First-principles data

compound  space group  method  enthalpy of formation [eV atom⁻¹]
C10H18O7  P21  r2SCAN+rVV10  -0.48